MoN$_{2}$Ta$_{3}$ [P3m1, #156] / PBEsol / single-crystal elastic constant C33 452.7 GPa / single-crystal elastic constant C44 114.7 GPa / Drude ħω_p (rms average over x, y and z) 5.314 eV / ħω_p,ab 5.363 eV / ħω_p,c 5.216 eV / product of resistivity and electron mean free path, averaged over directions 9.581 10⁻¹⁶ Ω m²
Pt$_{8}$Re [I4/mmm, #139] / PBEsol / single-crystal elastic constant C33 400.1 GPa / single-crystal elastic constant C44 117.2 GPa / Poisson's ratio (Voigt–Reuss–Hill average) 0.357 / v$_{L}$ (polycrystal) 4.432 km/s / transverse sound velocity v$_{t}$ of the polycrystalline aggregate 2.090 km/s / Debye temperature from elastic constants 284.2 K
MgSnSe2 [R-3m] / PBEsol / single-crystal elastic constant C33 92.16 GPa / single-crystal elastic constant C44 39.41 GPa / Poisson's ratio (Voigt–Reuss–Hill average) 0.285 / v$_{L}$ (polycrystal) 4.361 km/s / transverse sound velocity v$_{t}$ of the polycrystalline aggregate 2.393 km/s / Debye temperature from elastic constants 276.9 K
Hf2Zr2CN3 [P-3m1] / HSE06 / single-crystal elastic constant C33 599.4 GPa / single-crystal elastic constant C44 123.0 GPa / Poisson's ratio (Voigt–Reuss–Hill average) 0.236 / v$_{L}$ (polycrystal) 6.859 km/s / transverse sound velocity v$_{t}$ of the polycrystalline aggregate 4.030 km/s / Debye temperature from elastic constants 581.4 K
HgSiF6 [R-3] / HSE06 / single-crystal elastic constant C33 51.99 GPa / single-crystal elastic constant C44 22.12 GPa / Poisson's ratio (Voigt–Reuss–Hill average) 0.214 / v$_{L}$ (polycrystal) 2.698 km/s / transverse sound velocity v$_{t}$ of the polycrystalline aggregate 1.627 km/s / Debye temperature from elastic constants 224.8 K
Cl$_{6}$CsMgRh [P312, #149] / BEEF-vdW / single-crystal elastic constant C33 22.31 GPa / single-crystal elastic constant C44 5.70 GPa / Poisson's ratio (Voigt–Reuss–Hill average) 0.310 / v$_{L}$ (polycrystal) 3.216 km/s / transverse sound velocity v$_{t}$ of the polycrystalline aggregate 1.688 km/s / Debye temperature from elastic constants 178.4 K
Ga$_{4}$InN$_{5}$ [I$\bar{4}$m2, #119] / PBEsol / single-crystal elastic constant C33 249.7 GPa / single-crystal elastic constant C44 125.0 GPa / Poisson's ratio (Voigt–Reuss–Hill average) 0.281 / empirical Vickers hardness estimate 13.62 GPa / v$_{L}$ (polycrystal) 6.825 km/s / transverse sound velocity v$_{t}$ of the polycrystalline aggregate 3.769 km/s
SrSnC [P4/nmm] / HSE12s / single-crystal elastic constant C33 129.3 GPa / single-crystal elastic constant C44 35.38 GPa / Poisson's ratio (Voigt–Reuss–Hill average) 0.197 / v$_{L}$ (polycrystal) 4.317 km/s / transverse sound velocity v$_{t}$ of the polycrystalline aggregate 2.653 km/s / Debye temperature from elastic constants 305.7 K